Simulation summary

## BaAgF5 (P-1)
r2SCAN results
heat of formation: -2.51 eV per atom

## LaMgPt (Pnma, No. 62)
r2SCAN results
electric field gradient (EFG) Vzz at lanthanum nuclei: 6.08 ×10²¹ V/m²
lanthanum electric field gradient (EFG) asymmetry parameter: 0.64
modulus of the lanthanum nuclear quadrupole coupling e²Qq/h: 30.3 MHz
highest ν_NQR(La): 6.21 MHz
electric field gradient (EFG) Vzz at magnesium nuclei: -0.42 ×10²¹ V/m²
magnesium electric field gradient (EFG) asymmetry parameter: 0.01